Calculations on dissociative ionisation of gas-phase CH2FCH2F by electron impact, giving CH2F⁺, neutral CH2F and 2 outgoing electrons (parent molecule: 1,2-difluoroethane) with PBE0-D3(BJ)//ωB97X-D3(BJ) yield a thermodynamic threshold energy at 0 K of 12.94 eV.
With r²SCAN-D4//ωB97X-D3(BJ), we obtain for the gas-phase ion-pair formation e⁻ + TiFCl → TiCl⁺ + F⁻ + e⁻ (remark: not checked against measurements) a thermodynamic threshold energy at 0 K of 10.29 eV.
Calculations on dissociative electron capture by TiCl3(NH2) in the gas phase giving TiCl3 + NH2⁻ with B2GP-PLYP-D3(BJ)//ωB97X-D3(BJ) (remark: not checked against measurements) yield a thermodynamic threshold energy at 0 K of 2.87 eV.
Calculations on the gas-phase dissociative electron attachment e⁻ + MoO2Cl(NH2) → MoO2Cl + NH2⁻ with B2GP-PLYP-D3(BJ)//ωB97X-D3(BJ) (remark: not checked against measurements) yield a thermodynamic threshold energy at 0 K of 3.38 eV.
Calculations on the gas-phase dissociative ionization e⁻ + IrCp(CO)(OH2) → IrCp(CO) + H2O⁺ + 2 e⁻ with r²SCAN-D4//ωB97X-D3(BJ) (remark: not checked against measurements; a ground state's spin is unsure) yield a thermodynamic threshold energy at 0 K of 13.12 eV.
Calculations on the gas-phase dissociative electron attachment e⁻ + ZnMe2(NH3) → ZnMe(NH3) + CH3⁻ with B2GP-PLYP-D3(BJ)//ωB97X-D3(BJ) (remark: not checked against measurements) yield a thermodynamic threshold energy at 0 K of 3.16 eV.
Calculations on the gas-phase dissociative electron attachment e⁻ + BiH2 → BiH⁻ + H with ωB97M-V//ωB97X-D3(BJ) (remark: not checked against measurements) yield a thermodynamic threshold energy at 0 K of 0.89 eV.
With PBE0-D3(BJ)//ωB97X-D3(BJ), we obtain for dissociative electron attachment to gas-phase SiClBr yielding Cl⁻ and SiBr (remark: not checked against measurements) a thermodynamic threshold energy at 0 K of 0.83 eV.
With ωB97M-V//ωB97X-D3(BJ), we obtain for the gas-phase dissociative electron attachment e⁻ + AlMe → Al + CH3⁻ (remark: not checked against measurements) a thermodynamic threshold energy at 0 K of 3.07 eV.
Calculations on the gas-phase dissociative ionization e⁻ + InF3(OMe2) → InF3 + Me2O⁺ + 2 e⁻ with B2GP-PLYP-D3(BJ)//ωB97X-D3(BJ) (remark: not checked against measurements) yield a thermodynamic threshold energy at 0 K of 11.07 eV.
With B2GP-PLYP-D3(BJ)//ωB97X-D3(BJ), we obtain for the gas-phase dissociative electron attachment e⁻ + Hf(NMe2)(OH)3 → Hf(OH)3 + NMe2⁻ (remark: not checked against measurements) a thermodynamic threshold energy at 0 K of 3.57 eV.
Calculations on the gas-phase ion-pair formation e⁻ + MeOH → CH3⁺ + OH⁻ + e⁻ (parent molecule: methanol) with r²SCAN-D4//ωB97X-D3(BJ) (remark: not checked against measurements) yield a thermodynamic threshold energy at 0 K of 12.15 eV.
With r²SCAN-D4//ωB97X-D3(BJ), we obtain for the gas-phase dissociative ionization e⁻ + GeH2(OMe)2 → GeH(OMe)2⁺ + H + 2 e⁻ (remark: not checked against measurements) a thermodynamic threshold energy at 0 K of 10.47 eV.
Calculations on the gas-phase dissociative ionization e⁻ + HfF2(OH)2 → HfF(OH)2⁺ + F + 2 e⁻ with ωB97M-V//ωB97X-D3(BJ) (remark: not checked against measurements) yield a thermodynamic threshold energy at 0 K of 13.82 eV.
With B2GP-PLYP-D3(BJ)//ωB97X-D3(BJ), we obtain for the gas-phase ion-pair formation e⁻ + SrCl2 → SrCl⁺ + Cl⁻ + e⁻ (remark: not checked against measurements) a thermodynamic threshold energy at 0 K of 6.87 eV.
Calculations on the gas-phase ion-pair formation e⁻ + GeCl → Ge⁺ + Cl⁻ + e⁻ with ωB97M-V//ωB97X-D3(BJ) (remark: not checked against measurements) yield a thermodynamic threshold energy at 0 K of 8.14 eV.